DFT results

1. gaseous PbH3, name: lead trihydride: ωB97M-V//ωB97X-D3(BJ) Pb 6p contribution to the orbital occupied by the extra electron at the optimized anion geometry 60 %, H 1s contribution to the orbital occupied by the extra electron at the optimized anion geometry 22 %, Pb 6s contribution to the orbital occupied by the extra electron at the optimized anion geometry 17 %, root-mean-square radius of the excess electron's orbital at the optimized anion geometry 2.0 angstrom
2. gaseous PbMe2, name: dimethyllead: ωB97M-V//ωB97X-D3(BJ) Pb 6p contribution to the orbital occupied by the extra electron at the optimized anion geometry 96 %, root-mean-square radius of the excess electron's orbital at the optimized anion geometry 2.3 angstrom
3. gaseous PbF2, name: lead difluoride: ωB97M-V//ωB97X-D3(BJ) Pb 6p contribution to the orbital occupied by the extra electron at the optimized anion geometry 91 %, F 2p contribution to the orbital occupied by the extra electron at the optimized anion geometry 6 %, root-mean-square radius of the excess electron's orbital at the optimized anion geometry 2.2 angstrom